First-principles data

one F atom on free-standing graphene with a six-atom hole (one ring) whose 6 rim atoms each carry one F, where it lands | r²SCAN+rVV10 | distance along the surface normal from the sheet mid-plane: 1.47 angstrom | Bader effective charge of F: -0.63 e | local magnetic moment of F (PAW sphere): 0.02 μB | shortest distance between the guest F and the C atoms of the sheet: 1.40 angstrom | maximal single-atom displacement in the host sheet: 0.80 angstrom | total spin magnetic moment: 1 μB
Ca adatom on free-standing 1L 1H-MoTe₂ with one V_Mo point defect, at its deepest site | r²SCAN+rVV10 | atom–sheet distance, measured from the sheet's mid-plane: 0.00 angstrom | QB(Ca): 1.31 e | atomic moment of calcium by Hirshfeld analysis: 0.07 μB | total magnetic moment: 2 μB | closest Ca–Te distance: 2.94 angstrom
single B atom on free-standing h-BN (monolayer), four-atom vacancy of one N and its three neighbours, 6 rim–H terminations, at a site where it displaces an atom of the sheet | r²SCAN+rVV10 (remark: bonds of the sheet break open) | distance along the surface normal from the sheet mid-plane: 0.43 angstrom | lateral separation from the defect centre: 1.45 angstrom | shortest distance between the guest B and the H atoms of the sheet: 1.21 angstrom | shortest distance between the guest B and the N atoms of the sheet: 1.49 angstrom
one Ar atom on free-standing graphene with a divacancy rebuilt as three pentagons and three heptagons, in its physisorption well | r²SCAN+rVV10 | distance along the surface normal from the sheet mid-plane: 3.25 angstrom | lateral separation from the defect centre: 1.93 angstrom | Bader effective charge of Ar: -0.01 e | shortest distance between the guest Ar and the C atoms of the sheet: 3.56 angstrom | maximal single-atom displacement in the host sheet: 0.01 angstrom | total spin magnetic moment: 0.00 μB